Calculated properties

Q: What does r2SCAN give for Pb2InTaO6 (space group I4/m)?
A: The formation energy is -2.1 eV per atom.